initially unpassivated silver (111) surface with iodine adsorbed to an areal density of 6.9 atoms/nm², lateral cell area of 0.86 nm² / r2SCAN+rVV10 (remark: a rebuilt layer, which a real surface needn't reach; this method missed its lab check on level shifts) / work function 5.55 eV / change in work function from the unmodified surface 1.05 eV